orthorhombic CrSiO₃ [Pmma, No. 51], up-up-down spin configuration by SCAN0 -> total magnetic moment per atom 0.27 μ_B/atom
tetragonal HfZrCoSi₂ [I4̄m2, No. 119] by MACE-MPA-0 (machine-learned potential) -> elastic modulus C44 65.32 GPa, VRH Poisson's ratio 0.322, longitudinal acoustic velocity (polycrystalline average) 5.595 km/s, polycrystalline shear wave velocity 2.867 km/s, Debye temperature from elastic wave velocities 377.2 K
monoclinic Cs₂KInH₄ [Cm, No. 8] by WC -> theoretical band gap 1.03 eV
YIrP [P-6m2] by DFT (PBEsol) -> bulk modulus K 147 GPa
orthorhombic La₄GePTe₂ [Imma, No. 74], Imma ordered phase, 46% dissimilar pairs by MACE-MPA-0 (machine-learned potential) -> average volume per atom 31.8 A^3/atom
tetragonal Pb₃Cd₂S₅ [I4/mmm, No. 139] by HISS+SOC -> theoretical band gap 0.82 eV
rhombohedral SrBi₂S₄ [R3̄m, No. 166] by r2SCAN+D3(BJ) -> average volume per atom 26.5 A^3/atom
c-Zr3N4 [I-43d] by DFT (PBEsol) -> heat of formation -1.73 eV per atom
monoclinic ZrTaSnTe₆ [Cm, No. 8] by HSE06 hybrid DFT (remark: doubtful: it includes the strain energy of another functional's geometry) -> heat of formation -0.53 eV per atom
rhombohedral AlB₄N₃As₂ [R3m, No. 160] by r2SCAN meta-GGA -> heat of formation -0.28 eV per atom
cubic Rh₃GaC [Pm3̄m, No. 221] by DFT (PBEsol) -> heat of formation -0.15 eV per atom
rhombohedral AuInO₂ [R3̄m, No. 166] by DFT-LDA -> average volume per atom 14.3 A^3/atom
Mg2NiCu [Fm-3m] by r2SCAN meta-GGA -> bulk modulus K 87 GPa
monoclinic InAl₅P₂As₄ [Cm, No. 8], same cell size and shape as InAl₅P₂Sb₄ by HSEsol -> theoretical direct band gap 1.219 eV
trigonal LaLuO₃ [P3m1, No. 156] by SevenNet-0 (machine-learned potential) -> elastic modulus C11 182.7 GPa, elastic modulus C12 151.7 GPa, elastic modulus C13 75.49 GPa, elastic modulus C33 144.0 GPa, elastic modulus C44 54.05 GPa
monoclinic SnPbGe₂ [Cc, No. 9] by DFT (PBEsol) -> average volume per atom 29.8 A^3/atom
tetragonal TiNi₆Sb [P4/mmm, No. 123] by PBEsol+DMFT -> largest screened d-shell local moment in the paramagnetic phase 0.076 μB, maximum short-time (τ = 0) d-shell moment 1.597 μB, quasiparticle mass renormalization 1.369
tetragonal K₂CaH₄ [I4/mmm, No. 139] by HSE06 hybrid DFT -> theoretical band gap 4.59 eV
monoclinic SnPtO₄ [P2/m, No. 10] by SevenNet-l3i5 (machine-learned potential) (remark: doubtful) -> bulk modulus K 199 GPa
orthorhombic SiCoGe [Pnma, No. 62], uniaxial strain ∥ [010]: +1% by N12 -> theoretical band gap 0.00 eV
trigonal TiSn₃S₇Te [P3m1, No. 156], uniaxial strain ∥ [112̄0]: +2.4% by HSE06 hybrid DFT -> theoretical band gap 0.00 eV
GeWS2Se2 [C2/m] by r2SCAN+rVV10 -> heat of formation -0.38 eV per atom
tetragonal Cu₅Al₄ [I4/mmm, No. 139], uniaxial strain ∥ [100]: -2% by DFT (PBEsol) -> electronic DOS in a window of about ±0.2 eV centered on the Fermi energy 0.322 states/eV per atom, E(ε) − E(0) 1.146 meV atom⁻¹, uniaxial stress σ (positive in tension) -1.973 GPa
tetragonal Ti₂Ta₂N₃ [I4/mmm, No. 139], same cell size and shape as Ti₂W₂N₃ by r2SCAN meta-GGA -> average nearest-neighbour interatomic distance 2.088 Å, mean bond length between the Ta site and its 4 nearest neighbours 2.102 Å